Computed values

compound & space group & system & functional & remark & result & experimental value \\
\hline
HfZr$_{2}$TiN$_{4}$ & P$\bar{6}$m2 & - & DFT-r2SCAN & - & DOS within ~0.4 eV of E$_{F}$ 0.286 states/eV per atom & - \\
Fe2CoB2 & P4/mbm & - & BEEF-vdW & doubtful: it includes the strain energy of another functional's geometry & E$_{form}$ -0.24 eV/atom & - \\
Co5Te6 & - & (10-11) film, about 11 Å thick, with S for the outermost Te & DFT-HSE06 & - & DOS within ~0.2 eV of E$_{F}$ 0.312 states/eV per atom & - \\
TiCo$_{2}$Al & - & film with its surfaces parallel to the (100) planes, ca. 9 Å thick, in the ordered crystal's own setting, outermost Al sites occupied by Ga & DFT-r2SCAN & doubtful: the cells may be in different spin or electronic states, so their differences needn't come from the stated change & net magnetic moment μ 0.30 μB per atom & - \\
V$_{2}$Cr$_{2}$GaSe$_{8}$ & Imm2 & (110) surface plane, d$_{slab}$ = 15.1 Å & HSEsol & - & net magnetic moment μ 0.69 μB per atom & - \\
FePdP & P4/nmm & - & PBEsol+SOC & - & DOS within ~0.4 eV of E$_{F}$ 0.960 states/eV per atom & - \\
YSn$_{3}$ & - & film with its surfaces parallel to the (111) planes, thickness of about 11 Å, with substitution of the outermost Sn by Pb & AM05 & - & WF 3.44 eV & - \\
LiBr (lithium bromide) & P4$_{2}$/mnm & tellurium atom occupying a bromine lattice site (Te$_{Br}$), 1 out of 16 & DD-r²SCANH & doubtful & theoretical maximum bandgap in the neighbourhood of the Fermi energy 3.476 eV & undoped LiBr (NaCl structure, Fm-3m): band gap = 7.6 eV \\
Ta2MoAlN2 & P21/m & neutral Al-on-Ta antisite (site 2 of 2), 24-atom cell & optB88-vdW & - & DOS within ~0.4 eV of E$_{F}$ 0.262 states/eV per atom & - \\
Sr$_{3}$GeO & Imma & bismuth atom occupying a germanium lattice site (Bi$_{Ge}$), 1 out of 8 & SCAN+rVV10 & doubtful: it includes the strain energy of another functional's geometry & substitutional energy -0.51 eV & - \\
CsInBr$_{3}$ & P$\bar{1}$ & (110) surface plane, d$_{slab}$ = 8.4 Å & DFT-r2SCAN & - & theoretical E$_{g}$ 0.00 eV & - \\
Ba$_{2}$SiSe$_{5}$ & Cm & - & DFT-HSE06 & - & theoretical maximum bandgap in the neighbourhood of the Fermi energy 1.900 eV; theoretical energy gap between occupied and unoccupied states 1.900 eV & - \\
La$_{6}$AsP$_{2}$Te$_{3}$ & P$\bar{1}$ & sulfur atom occupying a phosphorus lattice site (S$_{P}$), 1 out of 8 & DFT-HSE06 & - & DOS within ~0.4 eV of E$_{F}$ 0.348 states/eV per atom & - \\
Sr$_{3}$As$_{2}$ (strontium arsenide) & C2/m & germanium atom occupying an arsenic lattice site (Ge$_{As}$), 1 out of 14 & r²SCAN+rVV10 & - & net spin magnetisation per cell 1 Bohr magnetons; largest single-site spin moment (m$_{max}$) 0.441 Bohr magnetons & - \\
Y$_{8}$Sb$_{3}$Te$_{4}$ & C2/m & phosphorus atom occupying a tellurium lattice site (P$_{Te}$) (site 3 of 3), 1 out of 8 & PET-MAD-S 1.6 (machine-learned potential) & - & substitutional energy -0.89 eV & - \\
Ba3Mg2Al7 & C2/m & Li substituting for Mg, 1 in 6 & DFT-PBEsol & - & DOS within ~0.4 eV of E$_{F}$ 0.446 states/eV per atom & - \\
Mg$_{2}$NiGa$_{8}$ & Cmmm & cadmium atom occupying a gallium lattice site (Cd$_{Ga}$) (site 2 of 3), 1 out of 24 & DFT-r2SCAN & - & substitutional energy 0.13 eV & - \\
Y$_{4}$ZnSe$_{3}$ & I4/mmm & neutral yttrium vacancy (V$_{Y}$) (next to 5 Se and 1 Zn), 32-atom supercell, referenced to the pure elements & MACE-MPA-0 (machine-learned potential) & - & defect formation energy 1.96 eV & - \\
IrAlF$_{6}$ & R$\bar{3}$ & neutral aluminum vacancy (V$_{Al}$), supercell of 32 atoms & r²SCAN+D3(BJ) & - & theoretical energy gap between occupied and unoccupied states 0.403 eV & - \\
CaTlI$_{3}$ & - & lead atom occupying a thallium lattice site (Pb$_{Tl}$) in a sheet, 1 out of 6 & r²SCAN+rVV10 & - & net spin magnetisation per cell 1 Bohr magnetons; largest single-site spin moment (m$_{max}$) 0.452 Bohr magnetons & - \\
NaMnCl3 & R-3 & - & DFT (LDA) & - & largest single-site spin moment (m$_{max}$) 4.303 Bohr magnetons & - \\
GaAlP2 & R-3m & (11-20) surface, 9.6 Å film & r²SCAN+rVV10 & - & electron affinity χ 4.29 eV & - \\
In$_{3}$BiTe$_{4}$ & I4/mmm & (100) surface plane, d$_{slab}$ = 12.5 Å & HISS & doubtful: it includes the strain energy of another functional's geometry & surface formation energy 0.23 J m-2 & - \\
ZrBr$_{2}$I$_{2}$ & C2/c & - & rev-vdW-DF2 & - & E$_{form}$ -1.48 eV/atom & - \\